Formula  Space group  Method  Remark  Energy difference ΔE with respect to the P4/nmm phase [meV atom⁻¹]
NiCu  P-6m2  GGA-PBE  doubtful: it includes the strain energy of another functional's geometry  12.32
ZrAg  R-3m  optB88-vdW  doubtful: it includes the strain energy of another functional's geometry  204.8